First-principles data

Ni8Pt(100) (space group I4/mmm), t_film = 15.0 Å; PBEsol; magnetic moment 0.6 Bohr magnetons per atom
Ni2PdPtFe2(101) (space group P4/mmm), t_film = 5.1 Å; HSE06; magnetic moment 1.5 Bohr magnetons per atom
NbVO4(001) (space group C2/m), t_film = 18.7 Å; GAM; magnetic moment 0.3 Bohr magnetons per atom
U2N2ICl (space group P4mm); PBEsol; magnetic moment 0.7 Bohr magnetons per atom
CeCrS3 (space group Pnma); r²SCAN; magnetic moment 0.8 Bohr magnetons per atom
SnVS4 (space group Imma); HSE06; magnetic moment 0.2 Bohr magnetons per atom
TiPdIn (space group P-62m); HSE06 (remark: doubtful); magnetic moment 0.3 Bohr magnetons per atom
MnHgTe2 (space group R-3m), (11-20) surface, 7.6 Å film; HSE06; magnetic moment 1.0 Bohr magnetons per atom
Ni4Rh(101) (space group I4/mmm), t_film = 10.0 Å; r²SCAN+rVV10; magnetic moment 0.8 Bohr magnetons per atom
Ni2Fe2Mn(0001) (space group R-3m), t_film = 4.0 Å; PBEsol+SOC; magnetic moment 2.3 Bohr magnetons per atom
Co2Te2ClBr (space group Pmm2), two-dimensional structure, layer count 2; rVV10; magnetic moment 0.0 Bohr magnetons per atom
CeSbTe, (001) thin film, approx. thickness 9 Å, S instead of the outermost Te; PBEsol+SOC; magnetic moment 0.2 Bohr magnetons per atom
FeBaTeO6(11-20) (space group P312), t_film = 7.6 Å; r²SCAN+rVV10; magnetic moment 0.4 Bohr magnetons per atom
IrFe4, (110) thin film, ≈9-Å-thick layer, film plane {310} in the underlying cubic frame; PBEsol; magnetic moment 2.2 Bohr magnetons per atom
NpOI (space group P4/nmm); rVV10+SOC; magnetic moment 1.2 Bohr magnetons per atom
LaCu2O4 (space group I41/a); optPBE-vdW; magnetic moment 0.1 Bohr magnetons per atom
Ti2Pd2Sn (space group R-3m); PBEsol; magnetic moment 0.3 Bohr magnetons per atom
Ga4Mn3 (space group R-3m); r²SCAN; magnetic moment 1.1 Bohr magnetons per atom
Ru2CoCu (space group P-6m2), (11-20) surface, 5.2 Å film; r²SCAN; magnetic moment 1.2 Bohr magnetons per atom
Pt3MnO8 (space group R-3m); PBEsol+SOC (remark: not the ground state); magnetic moment 0.2 Bohr magnetons per atom
Pd5CoFe4Mn2 (space group Pmm2); r²SCAN (remark: not the ground state); magnetic moment 2.0 Bohr magnetons per atom
VHf2S3Se3 (space group Cm), two-dimensional structure, 1-layer; rVV10; magnetic moment 0.1 Bohr magnetons per atom
Mn2Ga2Se5 (space group P-3m1); LDA (remark: not the ground state); magnetic moment 1.0 Bohr magnetons per atom
L21 InCu2Nd(110), t_film = 4.7 Å; TM; magnetic moment 1.0 Bohr magnetons per atom
Mn2La3N5 (space group Immm); LDA (remark: not the ground state); magnetic moment 0.4 Bohr magnetons per atom
In2CoSc3(110) (space group P4/mmm), t_film = 9.0 Å; PBEsol; magnetic moment 0.0 Bohr magnetons per atom
double perovskite OsCuSr2O6(100), t_film = 10.7 Å; r²SCAN+D3(BJ)-ATM; magnetic moment 0.2 Bohr magnetons per atom
Mn2Pd3 (space group I4/mmm), (001) surface, 15.5 Å film; TM (remark: not the ground state); magnetic moment 1.8 Bohr magnetons per atom
RbTbS2 (space group R-3m); HISS; magnetic moment 1.5 Bohr magnetons per atom
CrNaCs2F6(110) (space group Fm-3m), t_film = 9.2 Å; LDA+U; magnetic moment 0.3 Bohr magnetons per atom
MnAl2Ge, (001) film, about 8 Å thick (on the ordered crystal's own axes), with Tl for the outermost Al; LDA; magnetic moment 0.5 Bohr magnetons per atom
NiPt2Fe2Mn(110) (space group P4/mmm), t_film = 3.8 Å; r²SCAN (remark: not the ground state); magnetic moment 2.0 Bohr magnetons per atom